DFT results

With PBEsol ΔSCF on HSE06 geometries, we obtain for a Zr atom (bonded to 5 O at 1.93 to 2.17 Å; 2.0 Å from the defect's centre; 1.4 Å into the amorphous ZrO2 from the interface) at an O vacancy (charge +2; 0.3 Å into the amorphous ZrO2 from the interface) in a stack of amorphous ZrO2 on amorphous SiO2 (remark: atoms' shifts narrowly missed their lab check; one small model of the interface; includes a wider rearrangement of the stack; atoms move off their sites) a Zr 3d chemical shift from the average binding energy in the bulk-like region of the amorphous ZrO2 in the absence of the defect of 0.73 eV, an initial-state Zr 3d CLS vs. the mean line of the defect-free a-ZrO2 interior of 0.62 eV and a final-state term in ΔEB(Zr 3d), taking the interior mean of the defect-free amorphous ZrO2 as zero of 0.11 eV.
Calculations on the complex formed by La incorporated on the Hf sublattice and W incorporated on the Hf sublattice in ordered Hf0.5Zr0.5O2 (#7) (polar orthorhombic phase, Hf and Zr in alternate (001) planes, charge +1, atom: Zr with 7 O at 2.01 to 2.30 Å, 3.5 Å from the defect) with PBEsol ΔSCF on r2SCAN geometries (remark: such values missed their lab check, which had only other elements) yield a change in zirconium 3d binding energy from its perfect-crystal value of 0.21 eV.
With r2SCAN ΔSCF on HSE06 geometries, we obtain for a Zr atom (bonded to 6 O at 2.01 to 2.18 Å; 2.7 Å from the defect's centre; 3.0 Å into the amorphous ZrO2 from the interface) at interstitial H (charge +1; 4.1 Å into the amorphous ZrO2 from the interface) in a stack of ZrO2 on Al2O3 (both amorphous) (remark: atoms' shifts narrowly missed their lab check; one small model of the interface) a Zr 3d binding energy shift with respect to the same atom without the defect of 0.35 eV.
With HSE06 ΔSCF on r2SCAN geometries, we obtain for Zr incorporated on the Y sublattice in cubic Y2O3 (charge -1, on the Y site with 6 O at 2.25 to 2.33 Å, atom: Zr with 6 O at 2.11 to 2.74 Å, part of the defect) (remark: such values missed their lab check, which had only other elements) a Zr 3d core-level binding energy shift relative to substitutional Zr on the Y site in charge state +1 of -2.31 eV.
Calculations on the complex formed by Zr incorporated on the Hf sublattice and an O vacancy in m-HfO2 (charge -2, on the O site with 4 Hf at 2.14 to 2.25 Å, atom: Zr with 6 O at 2.11 to 2.30 Å, part of the defect) with r2SCAN ΔSCF (remark: such values missed their lab check, which had only other elements; the ground state's spin is unsure) yield a Zr 3d core-level binding energy shift relative to substitutional Zr on the Hf site in charge state 0 of -3.10 eV, an initial-state term of ΔEB(Zr 3d) (reference: Zr on the Hf site, defect charge 0) of -1.97 eV and a final-state contribution to the Zr 3d core-level shift relative to Zr on the Hf site in charge state 0 of -1.13 eV.
With PBEsol ΔSCF on r2SCAN geometries, we obtain for the complex formed by Cl incorporated on the O sublattice and a Zr vacancy in monoclinic ZrO2 (charge -1, on the O site with 3 Zr at 2.05 to 2.16 Å, atom: Zr with 6 O at 1.94 to 2.26 Å and 1 Cl at 2.94 Å, 2.3 Å from the defect) (remark: such values missed their lab check, which had only other elements) a change in zirconium 3d binding energy from its perfect-crystal value of -0.28 eV.